DFT results

BEEF-vdW on rescaled rev-vdW-DF2 geometries predicts that B in place of one N atom 0.8 Å below the N-terminated ε-TaN(10-11) surface (remark: the same calculation in rev-vdW-DF2 missed its lab check on pure metals) has a substitution energy (B taken from gaseous BH3 minus 3/2 H2, N returned to gaseous NH3 minus 3/2 H2) of 0.74 eV and a segregation energy (from the like site 4.8 Å deep, negative if this site is favored) of -0.08 eV.
PBEsol (partly with r2SCAN force constants) + T-matrix and Boltzmann transport gives W on Al's site in alpha-Al2O3 (space group R-3c) (neutral, 3 unpaired electrons, 1e20 defects/cm³, averaged over directions) (remark: the same calculation in r2SCAN missed its lab check; leaves out scattering by the defect's spin or reorientation; may not be converged in the phonon mesh) a lattice thermal conductivity at 200 K of 36.1 W/(m K), a lattice thermal conductivity at 400 K of 18.4 W/(m K) and a lattice thermal conductivity at 600 K of 12.9 W/(m K).
optB88-vdW//r2SCAN+rVV10 gives the reaction [S]* + HfCl4 → Cl* + [S]HfCl3* at a full inhibitor layer of benzenethiol (bound by PhSH → C6H5* + S* + ½ H2; 1.9 per nm²) on bare Ru(0001) (1.57 nm² cell) (remark: not checked against measurements; the separated products may be too high) a reaction energy (from the separated reactants to the separated products) of 3.98 eV.
RPBE//r2SCAN+rVV10 predicts that the reaction N(g) → N(surface) on initially bare Cu(110), after adsorbing 2.8 N per nm² (0.72 nm² cell) (remark: r2SCAN+rVV10 missed its lab check) has a mean reaction energy (from zero up to this coverage) of -3.74 eV.